Simulation summary

single F adatom on bare CoSi2(111), ending in a Si-Co-Si trilayer / r2SCAN+rVV10 / distance to the nearest Co atom (at the easiest hop's saddle): 1.93 Å / height above the clean surface's outermost atom (at the easiest hop's saddle): 1.27 Å / Bader charge (at the easiest hop's saddle): -0.71 e / magnitude of its Hirshfeld spin moment (at the easiest hop's saddle): 0.00 μB